Simulation summary

Within r²SCAN on HSE06 geometries, a Ca substitutional on Ga next to Li in an interstitial position in β-gallium oxide in C2/m, no. 12 (charge +1, spin 1/2, on the Ga site with 6 O at a mean 2.00 Å, about C1 symmetry, nucleus: Ga with 6 O at 1.94 to 2.07 Å, 4.39 Å from the atom with the most spin) (remark: the isotropic part lacks core polarization; in a test radical the isotropic part was over 25% off the all-electron value) is found to have an isotropic ⁶⁹Ga hyperfine coupling a of -14.9 MHz and an axial ⁶⁹Ga hyperfine coupling b (A∥ = a + 2b) of 0.88 MHz.